{"formula": "tetragonal P42/nmc Hf0.5Zr0.5O2 with In and Nb substituting 12.5% and 12.5% of the cations, respectively", "case": "no applied stress, one SQS realization with cell contents Hf12Zr12In4Nb4O64", "xc": "r²SCAN+rVV10", "effective coordination number of Nb": 5.0, "mean bond distance of Nb to its bonded neighbours [Å]": 1.960, "effective coordination number of O": 3.0, "mean bond distance of O to its bonded neighbours [Å]": 2.111}
{"formula": "KNbO3 with the perovskite structure", "case": "(001)-oriented film under 0% biaxial strain, space group R3m", "xc": "r²SCAN+rVV10", "remark": "not checked against measurements", "effective coordination number of Nb": 5.4, "max. Nb displacement from ideal site [Å]": 0.18, "max. O displacement from ideal site [Å]": 0.01}
{"formula": "polar Pca2₁ Hf0.5Zr0.5O2 with cation-site fractions of 6.25% Ca and 12.5% Nb", "case": "no applied stress, one SQS realization with cell contents Hf13Zr13Nb4Ca2O64", "xc": "r²SCAN+rVV10", "effective coordination number of Nb": 6.4, "mean bond distance of Nb to its bonded neighbours [Å]": 2.041, "effective coordination number of Hf": 6.7, "mean bond distance of Hf to its bonded neighbours [Å]": 2.129, "effective coordination number of Zr": 6.6, "mean bond distance of Zr to its bonded neighbours [Å]": 2.140}
{"formula": "polar Pca2₁ Hf0.5Zr0.5O2 with cation-site fractions of 12.5% Al and 12.5% Nb", "case": "no applied stress, one SQS realization with cell contents Hf12Zr12Al4Nb4O64", "xc": "r²SCAN+rVV10", "effective coordination number of Nb": 5.9, "mean bond distance of Nb to its bonded neighbours [Å]": 2.011, "effective coordination number of O": 3.1, "mean bond distance of O to its bonded neighbours [Å]": 2.075}
{"formula": "antipolar orthorhombic (Pbca) ZrO2 with Nb on 12.5% of the cation sites and compensating vacancies on 3.12% of the cation sites", "case": "stress-free, one quasi-random Zr27Nb4O64 cell", "xc": "r²SCAN+rVV10", "effective coordination number of Nb": 6.2, "mean bond distance of Nb to its bonded neighbours [Å]": 2.034, "effective coordination number of Zr": 6.8, "mean bond distance of Zr to its bonded neighbours [Å]": 2.145, "effective coordination number of O": 3.3, "mean bond distance of O to its bonded neighbours [Å]": 2.125}
{"formula": "niobium- and nitrogen-doped tetragonal ZrO2 (space group P42/nmc) with Nb on 3.12% of the cation sites and N on 1.56% of the anion sites", "case": "no applied stress, one SQS realization with cell contents Zr31NbO63N", "xc": "r²SCAN+rVV10", "effective coordination number of Nb": 4.4, "mean bond distance of Nb to its bonded neighbours [Å]": 1.952, "effective coordination number of Zr": 6.7, "mean bond distance of Zr to its bonded neighbours [Å]": 2.155, "effective coordination number of O": 3.3, "mean bond distance of O to its bonded neighbours [Å]": 2.151}
{"formula": "monoclinic ZrO2 of space group P21/c doped with Nb at a 6.25% cation-site fraction and N at a 3.12% anion-site fraction", "case": "no applied stress, one SQS realization with cell contents Zr30Nb2O62N2", "xc": "r²SCAN+rVV10", "effective coordination number of Nb": 6.2, "mean bond distance of Nb to its bonded neighbours [Å]": 2.056, "effective coordination number of Zr": 6.7, "mean bond distance of Zr to its bonded neighbours [Å]": 2.142, "effective coordination number of O": 3.4, "mean bond distance of O to its bonded neighbours [Å]": 2.138}
{"formula": "tetragonal P42/nmc Hf0.5Zr0.5O2 with Lu and Nb substituting 12.5% and 12.5% of the cations, respectively", "case": "no applied stress, one SQS realization with cell contents Hf12Zr12Lu4Nb4O64", "xc": "r²SCAN+rVV10", "effective coordination number of Nb": 4.3, "mean bond distance of Nb to its bonded neighbours [Å]": 1.916, "effective coordination number of O": 3.1, "mean bond distance of O to its bonded neighbours [Å]": 2.125}
{"formula": "niobium- and nitrogen-doped tetragonal ZrO2 (space group P42/nmc) with Nb on 12.5% of the cation sites and N on 6.25% of the anion sites", "case": "no applied stress, one SQS realization with cell contents Zr28Nb4O60N4", "xc": "r²SCAN+rVV10", "effective coordination number of Nb": 4.8, "mean bond distance of Nb to its bonded neighbours [Å]": 1.980, "effective coordination number of Zr": 6.6, "mean bond distance of Zr to its bonded neighbours [Å]": 2.151, "effective coordination number of O": 3.2, "mean bond distance of O to its bonded neighbours [Å]": 2.134}
{"formula": "antipolar orthorhombic (Pbca) Hf0.5Zr0.5O2 with Nb on 12.5% of the cation sites and charge-compensating vacancies on 3.12% of the cation sites", "case": "no applied stress, one SQS realization with cell contents Zr14Hf13Nb4O64", "xc": "r²SCAN+rVV10", "effective coordination number of Nb": 6.1, "mean bond distance of Nb to its bonded neighbours [Å]": 2.030, "effective coordination number of Hf": 6.8, "mean bond distance of Hf to its bonded neighbours [Å]": 2.130, "effective coordination number of Zr": 6.7, "mean bond distance of Zr to its bonded neighbours [Å]": 2.144}